First-principles data

Compound & System & Functional & Shortest bond from adsorbate C to surface Ru [Å] & Shortest bond from adsorbate I to surface Ru [Å] & Longest C-H bond length within the adsorbate [Å] & C-C bond length within the adsorbate [Å] & C-I bond length within the adsorbate [Å] \\
\hline
CH2CH2I adsorbed on Ru(0001) precovered with 9.8 O per nm² & 1.02 nm² cell & rev-vdW-DF2 & 2.18 & 2.69 & 1.10 & 1.50 & 2.20 \\